crystal, symmetry, case, theory, remark, result
"non-polar orthorhombic (Pbcn) HfO2 with La on 6.25% of the cation sites and compensating vacancies on 1.56% of the O sites, with the dopants filling adjacent cation planes in turn, normal to the polar phase's c axis", -, "stress-free, Hf30La2O63 cell", r2SCAN meta-GGA, not checked against measurements, "short lattice constant of the pseudocubic cell 4.957 Å; pseudocubic lattice parameter b_pc, with a_pc ≤ b_pc ≤ c_pc 5.240 Å; longest pseudocubic lattice parameter 5.717 Å"
Cu (copper), Fm-3m, "substitutional Ta-Cl pair (both on Cu sites), supercell size 108 sites, actual separation 4.96 Å, lattice-site separation 5.05 Å, 1 shared neighboring host atom", PBEsol on rescaled r²SCAN geometries, "the same calculation in r2SCAN missed its lab check on indium's pairs in Cu and Ag; the interaction reaches far, so further shells and periodic images may matter", E_b (positive if bound) 0.110 eV
the gas-phase reaction SbH2(NEt2) → SbH3 + EtN=CHMe, -, -, r²SCAN-D4//PBE0-D3(BJ), not checked against measurements, Δ‡H at 298 K (one step) 237.7 kJ/mol
amorphous In-Ga-Zn oxide (In:Ga:Zn = 2:2:1), -, "O atom (bonded to 2 In and 1 Zn at 2.02 to 2.11 Å), defect-free, quenched sample 4", r2SCAN meta-GGA, such values missed their lab check; a learned potential made the glass, ¹⁷O QCC (C_Q) 5.21 MHz; quadrupole asymmetry parameter η 0.67
N_O defect in amorphous In2O3, -, "defect charge state 0, N forming 2.09, 2.15 and 2.16 Å bonds with In", r2SCAN meta-GGA, a learned potential made the glass, Bader charge on that N atom -1.08 e
Co(0001) (clean surface), -, "tetrakis(dimethylamido)hafnium adsorbed on a full inhibitor layer of (dimethylamino)trimethylsilane (bound by SiMe3(NMe2) → SiC5H14N* + ½ H2; 2.0 per nm²), simulation cell cross-section 1.47 nm²", r²SCAN+rVV10, not checked against measurements, "adsorption energy for molecular (undissociated) adsorption, negative if favorable -0.88 eV"
CH3CHCH2 adsorbed on Si-terminated IrSi(011) (axes b < a < c), -, -, rev-vdW-DF2, -, ZPE change on adsorption 0.04 eV; net Bader charge of the adsorbate -0.70 e; ΔΦ_ads at an area of 1.57 nm² per adsorbate -0.22 eV; highest-frequency harmonic mode of the adsorbate 2988 1/cm
β-Si3N4(0001) surface terminated with 6.0 NH2 and 6.0 NH per nm², -, "band of the antisymmetric deformation of CH3 bonded to O (mixed with the antisymmetric deformation of CH3 bonded to C; 2 modes per cell) at the reacting site after the step N-H* + Hf(MeCp)2Me(OMe) → N-Hf(MeCp)2(OMe)* + CH4, supercell cross-section 1.5 nm²", r²SCAN+rVV10, such values missed their lab check in r2SCAN+rVV10; the product may have lower forms, ω_harm (intensity-weighted mean) 1485 1/cm; harmonic frequency with H replaced by D 1071 1/cm